Calculated properties

At the rVV10 level, AgNCO (space group Cmcm, no. 63) (+1% biaxial strain in the (100) plane) shows a ΔE vs. the undeformed cell of 0.204 meV per atom and an avg. in-plane stress (+ = tension) of 0.223 GPa.
According to PBEsol, ordered Hg0.75Zn0.25Te (space group Pm, no. 6) (-2.4% uniaxial strain along [100]) has a ΔE vs. the undeformed cell of 3.751 meV per atom and a σ_uniaxial (tensile > 0) of -1.527 GPa.
According to r2SCAN, Ca2VAsO7 (space group Cm) (-0.5% uniaxial strain along [100]) has a ΔE vs. the undeformed cell of 0.124 meV per atom and a σ_uniaxial (tensile > 0) of -0.541 GPa.
At the PET-OMat-S (machine-learned potential) level, B2 AlRh (space group Pm-3m, no. 221) (-1% uniaxial strain along [110]) shows a ΔE vs. the undeformed cell of 1.052 meV per atom and a σ_uniaxial (tensile > 0) of -2.465 GPa.
At the PBEsol level, CdPb3Te4 (space group Pmmm, no. 47) (-2% biaxial strain in the (001) plane) (remark: doubtful) shows a ΔE vs. the undeformed cell of 7.386 meV per atom.
According to r2SCAN, Cd4Zn3S5Te2 (space group R3m) (+1% biaxial strain in the (0001) plane, other dimensions held) has a ΔE vs. the undeformed cell of 1.905 meV per atom and an avg. in-plane stress (+ = tension) of 1.176 GPa.
At the PBEsol level, SrO3 (space group Aea2, no. 41) (+3% shear strain between [100] and [010]) shows a ΔE vs. the undeformed cell of 1.253 meV per atom and a shear stress τ of 0.955 GPa.
According to PET-OMat-S (machine-learned potential), wurtzite GaN (space group P63mc) (+1% biaxial strain in the (10-10) plane) has a ΔE vs. the undeformed cell of 2.763 meV per atom and an avg. in-plane stress (+ = tension) of 3.697 GPa.
According to MS2, ZnBeS2 (space group R3m, no. 160) (+0.8% biaxial strain in the (0001) plane) has a ΔE vs. the undeformed cell of 0.950 meV per atom and an avg. in-plane stress (+ = tension) of 1.461 GPa.
At the MACE-MPA-0+D3(BJ) (machine-learned potential) level, TiNBr (space group R-3m, no. 166) (-1% uniaxial strain along [11-20]) shows a ΔE vs. the undeformed cell of 0.512 meV per atom and a σ_uniaxial (tensile > 0) of -0.987 GPa.
At the LDA level, AlCu (space group Pm-3m, no. 221) (+2.4% biaxial strain in the (001) plane, other dimensions held) (remark: doubtful) shows a ΔE vs. the undeformed cell of 9.807 meV per atom.
At the PBEsol level, Cs3RbAu2P2 (space group Pm) (-1.5% biaxial strain in the (001) plane) shows a ΔE vs. the undeformed cell of 0.859 meV per atom and an avg. in-plane stress (+ = tension) of -0.282 GPa.
According to PBEsol, AlSc2YN4 (space group R-3m, no. 166) (-1.6% biaxial strain in the (10-10) plane) has a ΔE vs. the undeformed cell of 8.025 meV per atom and an avg. in-plane stress (+ = tension) of -7.350 GPa.
At the PET-OMAD-S (machine-learned potential) level, fluorite-type CoSi2 (space group Fm-3m) (+1% biaxial strain in the (001) plane) shows a ΔE vs. the undeformed cell of 2.217 meV per atom and an avg. in-plane stress (+ = tension) of 2.855 GPa.
According to BLYP, Al2InNAs2 (space group Imm2, no. 44) (-2.25% biaxial strain in the (100) plane, other dimensions held) has a ΔE vs. the undeformed cell of 12.37 meV per atom and an avg. in-plane stress (+ = tension) of -4.371 GPa.
At the r2SCAN level, ordered PbSe0.8Te0.2 (space group C2/m, no. 12) (+0.75% uniaxial strain along [001]) shows a ΔE vs. the undeformed cell of 0.246 meV per atom and a σ_uniaxial (tensile > 0) of 0.347 GPa.